Calculated properties

Calculations on orthorhombic ScAsTe (Pnma, No. 62) with HSE06 yield a calculated energy band gap of 0.51 eV. With r2SCAN, we obtain for cubic NbRaO3 (Pm-3m, No. 221) a ⟨ε_2^inter⟩ (800–2500 nm) of 0.24. With r2SCAN+rVV10, we obtain for SnSbSe2Br (P21/m) a 5s-projected electron count per Sn site in the occupied bands of 1.9, a centroid of the occupied Sn 5s PDOS (E_VBM = 0) of -5.49 eV, a 5p-projected electron count per Sn site in the occupied bands of 1.7, a 5s-projected electron count per Sb site in the occupied bands of 1.9, a centroid of the occupied Sb 5s PDOS (E_VBM = 0) of -8.66 eV and a 5p-projected electron count per Sb site in the occupied bands of 2.4. Calculations on orthorhombic AgCu4Pd (Cmmm, No. 65) with r2SCAN yield a shortest Cu–Cu distance of 2.47 Å, a minimum Cu–Ag interatomic distance of 2.66 Å and a minimum Pd–Cu interatomic distance of 2.66 Å. Calculations on K2NiVSe4 (Fddd) with r2SCAN+rVV10 yield a ΔE_hull of 5 meV atom⁻¹, a cohesion energy of 3.83 eV/atom and a ρ of 3.95 g/cc. With r2SCAN+rVV10 shifted to the HSE06 gap, we obtain for Cs2Y2Te3Se (P3m1) a long-wavelength refractive index of 2.43, an optical dielectric constant of 5.90, an optical constant n at 589 nm of 2.68, a long-wavelength Δn of 0.086, an optical birefringence at 589 nm of 0.169 and a photon energy at which the direct absorption coefficient reaches 1 μm⁻¹ of 2.79 eV. With HSE06, we obtain for NiTa4Te4 (Pbam) a calculated energy band gap of 0.00 eV. With r2SCAN+rVV10, we obtain for orthorhombic TaBa3P4 (Pnma, No. 62) a 5p-projected electron count per Ba site in the occupied bands of 6.0, an occupied Ba 5p band center relative to the Fermi level of -13.63 eV, a 5d-projected electron count per Ta site in the occupied bands of 4.0, an occupied Ta 5d band center relative to the Fermi level of -2.88 eV, a 3p-projected electron count per P site in the occupied bands of 4.3 and an occupied P 3p band center relative to the Fermi level of -2.51 eV. With r2SCAN+rVV10, we obtain for antimony-121 Mössbauer spectra of cubic HgSrKSb (F-43m, No. 216) an antimony isomer shift referenced to InSb of 0.74 mm/s and a quadrupolar coupling constant at the Sb nucleus of 0.00 mm/s. Calculations on Sr2LaNbN4 (Pmn21) with r2SCAN yield a magnitude of the La quadrupole coupling constant of 32.7 MHz, a position of the highest-frequency peak in the lanthanum NQR spectrum of 6.39 MHz, an electric field gradient (EFG) V_zz at niobium nuclei of 8.87 ×10²¹ V/m², a Nb quadrupolar asymmetry parameter η_Q of 0.33, a magnitude of the Nb quadrupole coupling constant of 68.6 MHz and a position of the highest-frequency peak in the niobium NQR spectrum of 11.3 MHz. Experimentally, UGe3 (Pm-3m) has a formation enthalpy of -25.5 kcal/mol (298 K). Calculations on AuCu3-type UGe3 with r2SCAN yield a formation enthalpy of -0.32 eV/atom. Calculations on monoclinic AlGaCa (C2/m, No. 12) with r2SCAN yield a magnitude of the Ga quadrupole coupling constant of 10.5 MHz, a position of the highest-frequency peak in the gallium NQR spectrum of 5.54 MHz, an electric field gradient (EFG) V_zz at aluminum nuclei of -0.94 ×10²¹ V/m², an Al quadrupolar asymmetry parameter η_Q of 0.95, a magnitude of the Al quadrupole coupling constant of 3.33 MHz and a position of the highest-frequency peak in the aluminum NQR spectrum of 0.888 MHz. Calculations on monoclinic IrMo3Ta6 (P2_1/m, No. 11) with r2SCAN yield a ρλ figure of merit along the worst transport axis of 13.8 ×10⁻¹⁶ Ω m². Calculations on tetragonal AuRhMg2 (P4/mmm, No. 123) with r2SCAN yield a shear modulus G of 55.0 GPa, a Young's modulus of 142 GPa, a Poisson ratio of 0.29, a ρ of 9.13 g/cc, a bulk modulus of elasticity of 114 GPa and a Ranganathan–Ostoja-Starzewski anisotropy index of 1.0. Calculations on rhombohedral Ga4Ni2CoCa (R-3m, No. 166) with r2SCAN yield a shear modulus G of 51.7 GPa, a Young's modulus of 130 GPa, a Poisson ratio of 0.26, a ρ of 6.58 g/cc, a bulk modulus of elasticity of 86.0 GPa and a Ranganathan–Ostoja-Starzewski anisotropy index of 1.5. Calculations on rhombohedral Ga2Ir7La3 (R-3m, No. 166) with r2SCAN yield a 11 component of the elastic stiffness tensor in Voigt notation of 296 GPa, a 12 component of the elastic stiffness tensor in Voigt notation of 127 GPa, a 13 component of the elastic stiffness tensor in Voigt notation of 133 GPa, a 33 component of the elastic stiffness tensor in Voigt notation of 299 GPa, a 44 component of the elastic stiffness tensor in Voigt notation of 62.3 GPa and a 14 component of the elastic stiffness tensor in Voigt notation of 8.9 GPa.